We ran HSE06 on r2SCAN+rVV10 geometries on B1-phase Al₀.₇₅Sc₀.₂₅N with Ge occupying 12.5% of the cation sites and 4.17% of the cation sites vacant for charge compensation (zero pressure, one Al₂₈Sc₁₂Ge₆N₄₈ SQS) (remark: not checked against measurements) and found that its ΔE_VBM with respect to the wurtzite phase (aligned at anion sites) is 0.11 eV and its shift of the conduction band minimum from its wurtzite-phase value, referenced to the anions is -0.48 eV.